Simulation summary

Q: What does r2SCAN+rVV10 give for the reaction MoO2(acac)2 → C10H13MoO6* + H* (by C-H scission; MoO2(acac)2 = bis(acetylacetonato)dioxomolybdenum) at a full inhibitor layer of acetylacetone (enol) (bound by Hacac → C5H7O2* + ½ H2; 2.7 per nm²) on bare W(110) (1.48 nm² cell)?
A: The reacting C–H bond distance at the saddle point is 1.62 Å, the reacting H–W bond distance at the saddle point is 1.87 Å and the reacting C–W bond distance at the saddle point is 2.52 Å.

Task: estimate the transition-state theory on optB88-vdW//r2SCAN+rVV10 result for bis(hexafluoroacetylacetonato)copper adsorbed on non-crystalline SiO2 with 4.1 surface OH groups per square nanometer (supercell area of 2.90 nm²) (remark: not checked against measurements; one patch of a glass that a learned potential made; the slab has a lower form).
Answer: kB T² d ln k_des/dT for molecular desorption at 250 °C 1.49 eV, log10 of the molecular desorption rate constant in s⁻¹ at 150 °C 0.9, log10 of the molecular desorption rate constant in s⁻¹ at 250 °C 4.3, log10 of the molecular desorption rate constant in s⁻¹ at 350 °C 6.6 and log10 of the molecular desorption rate constant in s⁻¹ at 450 °C 8.2